Computed values

transition-state theory on optB88-vdW//r²SCAN+rVV10 (no better than guessing on published processes) predicts that the initial uptake of (2,4-dimethylpentadienyl)(ethylcyclopentadienyl)ruthenium after the inhibitor aniline (100 Pa; a layer with a one-molecule gap in each cell wherever it stays) on clean Ru(0001) compared with amorphous SiO2 with an OH density of 4.1 nm⁻² (p_precursor = 10 Pa) (remark: r2SCAN+rVV10 missed its lab check on sticking probabilities; first steps on ideal surfaces, not a film's selectivity; one patch of a glass that a learned potential made; the limits are for a further step that takes 1 s or no time; the slab has a lower form; this approach missed its lab check on selectivity; uptake on Ru(0001) may be too high; uptake on SiO2 is rough) has a lower limit of log10 of the uptake-rate ratio Ru(0001)/SiO2 at 150 °C of 0.0 and an upper bound for the uptake rate on Ru(0001) relative to that on SiO2, as log10, at 150 °C of 4.3.